Computed values

Within DFT (PBEsol), Zn4SeTe3 (space group P3m1) is found to have a formation energy of -0.44 eV/atom. HgBr₂ (space group P4₂/nmc) (ε_biax = -3% in the (001) plane) was studied in GW (G0W0 from PBE), where its calculated band gap equals 2.46 eV. In experiments on unstrained HgBr2 (Cmc21), the band gap is 3.5 eV. Within PBEsol+D3, Cd5ZnO6 (space group P-3m1) (+4.5% biaxial strain in the (0001) plane) is found to have a volume of 12.8 Å³/atom. Within DFT (PBEsol), Ba₂TiSnO₆ (space group P4/mmm) (under an applied pressure of 4 GPa) is found to have a lattice constant a of 5.673 Å, a lattice constant c of 4.030 Å, a density of 6.878 g/cm³, a mean distance to the nearest neighbour of 2.147 Å, a shortest distance from Ba to its first shell of neighbours of 2.837 Å and a longest distance from Ba to its first shell of neighbours of 2.844 Å.